DFT results

- Zr₅Cu₃ (space group P4/mmm), biaxially strained by +0.5% in the (001) plane: MACE-MPA-0 (machine-learned potential) strain energy 0.272 meV/atom, average in-plane stress (tensile positive) 0.465 GPa
- Pt₄Ni₃ (space group R3), ferromagnetically ordered: r2SCAN meta-GGA density of electronic states g(E) within roughly 0.4 eV on either side of the Fermi level 1.008 states/eV per atom, spin polarisation in the vicinity of the Fermi level -53.05 %, maximum spin magnetic moment on a single atom 0.988 Bohr magnetons
- ordered YAs₀.₅Sb₀.₅ (space group R-3m): SevenNet-l3i5 (machine-learned potential) cell volume per atom 27 Å³/atom
- Li₄Cu₅ (space group I4/mmm): SG4 formation energy 0.0 eV atom⁻¹
- In₃Ga₃P₅As (space group P3m1): DFT (PBEsol) reciprocal of the direction-averaged inverse hole effective mass 0.137 m_e, shear modulus (VRH average) 38.58 GPa, E_Hill 98.06 GPa, elastic stiffness coefficient c11 127.8 GPa, elastic stiffness coefficient c12 44.41 GPa
- MnFe6 (space group C2/m), +3% uniaxial strain along [010]: N12 (remark: not the ground state; doubtful) density of electronic states g(E) within roughly 0.2 eV on either side of the Fermi level 1.573 states/eV per atom, spin polarisation in the vicinity of the Fermi level -0.44 %, maximum spin magnetic moment on a single atom 1.228 Bohr magnetons
- BiNb₂Te₃ (space group P-3m1): vdW-DF-cx cell volume per atom 25 Å³/atom
- Cu₂B₂SSe₃ (space group P1): MACE-MPA-0+D3(BJ) (machine-learned potential) formation energy -0.2 eV atom⁻¹
- Hf2TiNi4Ge4 (space group Immm): r2SCAN meta-GGA formation energy -0.7 eV atom⁻¹
- Pb₂CdS₃ (space group Immm): r2SCAN meta-GGA ρ 7.025 g/cm³, mean nearest-neighbour distance 2.806 Å, lattice parameter a 4.058 Å, lattice parameter b 5.896 Å, c-axis length 12.31 Å, ⟨dNN⟩ (Cd site, 6-fold coordination) 2.802 Å
- Zr₂PdNiCu₂In₂ (space group P-4m2): DFT (PBEsol) formation energy -0.4 eV atom⁻¹
- SrLaPt₂P₂ (space group P-3m1), biaxially strained by -1% in the (0001) plane: r2SCAN meta-GGA calculated VBM–CBM gap 0.0 eV
- HfCoSi (space group Pnma), [001], [100] shear strain component = +5.4%: mBEEF density of electronic states g(E) within roughly 0.4 eV on either side of the Fermi level 0.650 states/eV per atom
- rutile VO2 (space group P42/mnm), +4.5% shear strain between [001] and [100]: BEEF-vdW net magnetic moment μ 0.3 μ_B/atom
- InGaCuO4 (space group R3m): DFT-LDA (remark: doubtful: it includes the strain energy of another functional's geometry) formation energy -1.6 eV atom⁻¹
- C₁₀H₆As₄O₄ (space group Fmmm): rVV10 cell volume per atom 15 Å³/atom
- CaB₂O₄ (space group Cccm): SCAN median optical transition energy 14.09 eV
- Mn3Fe2Co2 (space group Fmmm), +2.4% uniaxial strain along [001], other dimensions held: DFT (PBEsol) net magnetic moment μ 1.5 μ_B/atom
- Li₂CdSiS₂Se₂ (space group Fmm2): DFT (PBEsol) absorption edge at α = 10 μm⁻¹ 3.089 eV, reflectance (589 nm) 20.77 %, refractive index n (λ = 589 nm) 2.675, optical constant k at λ = 589 nm 0.011, refractive index n (λ = 193 nm) 2.425, optical constant k at λ = 193 nm 1.444
- In₃PAs₂ (space group P-3m1): rMS-RPBEl formation energy 0.0 eV atom⁻¹
- K₂FeRuO₆ (space group R3m), ε_[0001] = -1%, uniaxial: OFR2 density of electronic states g(E) within roughly 0.2 eV on either side of the Fermi level 0.270 states/eV per atom, spin polarisation in the vicinity of the Fermi level -11.76 %, maximum spin magnetic moment on a single atom 1.356 Bohr magnetons
- H₄MnAs₃NS₆ (space group R3), biaxially strained by +0.75% in the (0001) plane: HSE06 hybrid DFT (remark: doubtful) reciprocal of the direction-averaged inverse hole effective mass 2.536 m_e
- MnFe₁₁Co₄Pd₂Ni₂ (space group I4mm): DFT (PBEsol) cell volume per atom 11 Å³/atom
- BaTiO₃ (space group I4/m): TPSS (remark: doubtful: it includes the strain energy of another functional's geometry) formation energy -3.0 eV atom⁻¹; vs experimental value: BaTiO3 (P4mm): formation enthalpy = -1659.8 kJ/mol (298 K)
- Li₈SnSiO₈ (space group Amm2): DFT-LDA me* 0.67 m_e
- WSe2 (space group P-6m2): DD-RSH-CAM calculated VBM–CBM gap 1.6 eV; vs experimental value: WSe2 (layer-type, P63/mmc): band gap = 1.2 eV
- Fe₆Co₂Pt₃Ni (space group Amm2), biaxially strained by +0.75% in the (100) plane: SevenNet-l3i5 (machine-learned potential) cell volume per atom 13 Å³/atom
- C4H5N3Se5 (space group P-1): rVV10 (remark: doubtful: the cell isn't fully relaxed) reciprocal of the direction-averaged inverse hole effective mass 1.340 m_e
- AgCuBi (space group I4/mmm): MS-PBEl density of electronic states g(E) within roughly 0.2 eV on either side of the Fermi level 0.420 states/eV per atom
- Li₂HgSiSe₄ (space group I-42m): MACE-MPA-0 (machine-learned potential) formation energy -0.7 eV atom⁻¹
- TaC (space group P63/mmc): DFT-LDA density of electronic states g(E) within roughly 0.2 eV on either side of the Fermi level 0.395 states/eV per atom, mean Fermi speed 6.745 10⁵ m/s
- Pd4Mg3Al (space group P4/mmm), P4/mmm order with 33% unlike pairs: SevenNet-0 (machine-learned potential) cell volume per atom 16 Å³/atom